Calculated properties

| Formula | Symmetry | System | Functional | Remark | Result |
|---|---|---|---|---|---|
| Si | Fd-3m | interstitial Ga at the 90° Shockley partial, Burgers vector 1/6⟨112⟩, line along ⟨110⟩, glide plane (111), core structure: glide set, with the single-period reconstruction, one defect per 15.4 Å of line | r2SCAN | - | distance between Ga and its closest neighboring atom at the core, charge 0 2.37 Å; Löwdin charge on Ga at the dislocation core in charge state 0 -0.07 e; Hirshfeld-projected atomic moment of gallium at the dislocation core for defect charge 0 0.08 μ_B; distance r from the core center, most stable site, charge state 0 0.9 Å; excess Voronoi volume, in the undecorated dislocation core, of the lowest-energy site for defect charge 0 0.7 % |
| Ga atom inserted into amorphous HfO2 | - | charge state q = +3, lowest-energy site per supercell, averaged over supercells | r2SCAN | this method missed its lab check; a learned potential made the glass | separation of the gallium atom from its closest neighbor 1.85 Å |
| silicon carbide | F-43m | Ga_Si substitutional defect at a 90° Shockley partial with Si core, Burgers vector 1/6⟨112⟩, line along ⟨110⟩, glide plane (111), core structure: glide set, with the double-period reconstruction, one defect per 12.3 Å of line | r2SCAN | - | distance between Ga and its closest neighboring atom at the core, charge +1 1.92 Å; Löwdin charge on Ga at the dislocation core in charge state +1 0.57 e; distance r from the core center, most stable site, charge state +1 0.8 Å; excess Voronoi volume, in the undecorated dislocation core, of the lowest-energy site for defect charge +1 11.7 % |